Simulation summary

Formula, Space group, System, Method, Remark, Surface energy [J/m2]
(11-2) Bi4S5Te surface, "C2/m, No. 12", -, r2SCAN+rVV10, -, 0.33
SmCu6In6, Immm, (100) surface, DFT (r2SCAN), -, 1.03
CuGeAsS, R3m, (0001) surface, DFT (r2SCAN), -, 0.33
Ti11HgB24, R-3m, (22-43) surface, DFT (r2SCAN), -, 2.64
Hf2VFeAl2, Amm2, (011) surface, DFT (r2SCAN), -, 2.17
ZrPtSi (zirconium platinum silicide), "Pnma, No. 62", (112)-oriented surface, DFT (r2SCAN), -, 2.03
Mn2VO5 (manganese vanadium oxide), "C2/c, No. 15", (100)-oriented surface, r2SCAN+rVV10, -, 0.89
(102) cerium oxytelluride surface, "I4/mmm, No. 139", -, DFT (r2SCAN), -, 0.72
(011) BCu8Ga7O16 surface, "P1, No. 1", -, DFT (r2SCAN), -, 0.89
(201) As3SSc4 surface, "Cmmm, No. 65", -, r2SCAN+rVV10, -, 0.85
(310) I3La3P surface, "I4132, No. 214", -, DFT (r2SCAN), -, 0.43
TaV5C3 (tantalum vanadium carbide), "C2/m, No. 12", (111)-oriented surface, DFT (r2SCAN), -, 2.84
Ba5In2O2, C2/m, (20-1) surface, r2SCAN+rVV10, -, 0.51
(130) CaGe4O9 surface, "C2, No. 5", -, DFT (r2SCAN), -, 1.20
(201) perovskite O3RhSc surface, -, -, DFT (r2SCAN), -, 1.87
(010) Ag23F8S8Tl surface, "P1, No. 1", -, DFT (r2SCAN), perhaps lowered by a distortion, 0.33
MgTiPt2, P4/mmm, (103) surface, DFT (r2SCAN), -, 1.70
(100) double perovskite tricalcium tungstate surface, -, -, DFT (r2SCAN), perhaps lowered by a distortion, 1.23
(20-21) intermetallic YRh5 surface, "P6/mmm, No. 191", -, DFT (r2SCAN), -, 1.93
Bi12In3TiO28 (bismuth indium titanium oxide), "P1, No. 1", (11-1)-oriented surface, DFT (r2SCAN), -, 0.63
(211) intermetallic WPt surface, "Fd-3m, No. 227", -, DFT (r2SCAN), -, 2.41
CoPdGe2 (cobalt palladium germanide), "Pmc21, No. 26", (010)-oriented surface, DFT (r2SCAN), -, 1.53
(10-14) intermetallic DyGa3 surface, "R-3m, No. 166", -, DFT (r2SCAN), -, 1.04
CuPd5S8 (copper palladium sulfide), "F-43m, No. 216", (110)-oriented surface, DFT (r2SCAN), -, 0.69
(10-12) intermetallic YGa2 surface, "P6/mmm, No. 191", -, DFT (r2SCAN), -, 1.39
NbPd6Ag, P4/mmm, (112) surface, DFT (r2SCAN), -, 1.63
(001) BaLaMgO6Ru surface, "I-4, No. 82", -, DFT (r2SCAN), may be polar, 1.32
Pd4Ag7Au, P1, (12-2) surface, r2SCAN+rVV10, -, 1.40
Ba3V2S8, R-3m, (10-11) surface, r2SCAN+rVV10, -, 0.47
HgCd4Te5, I-4m2, (001) surface, r2SCAN+rVV10, may be polar, 1.08
(21-30) intermetallic Rh2SnBi surface, "P-6m2, No. 187", -, DFT (r2SCAN), -, 1.20
(110) intermetallic YScAl surface, "Cmcm, No. 63", -, DFT (r2SCAN), -, 1.29